Computed values

When a Zn atom (bonded to 3 O and 1 H; to 4 O without the defect; 1.79 Å from the defect) at an O vacancy holding one H (charge +1; as H on metal; the missing O was bonded to 1 In, 1 Ga and 1 Zn; nearest metals Zn at 1.8 Å, Ga at 2.2 Å, In at 2.2 Å, Ga at 3.2 Å and Zn at 3.7 Å) in low-density a-InGaZnO4 model with ρ = 4.75 g·cm⁻³ is calculated with HSE06 on r2SCAN geometries (remark: such values missed their lab check; a learned potential made the glass), the quadrupole coupling C_Q of ⁶⁷Zn is 26.1 MHz.